1. CGePbSn (11-20) surface [P3m1, trigonal], 4.0 Å film: PBEsol electron affinity (EA) 4.05 eV
2. BN<sub>3</sub>Zn<sub>3</sub> [P4/mmm, tetragonal], neutral point defect V<sub>B</sub>, 28-atom cell: PBE N(E) within ~0.4 eV of E<sub>F</sub> 0.278 states/eV per atom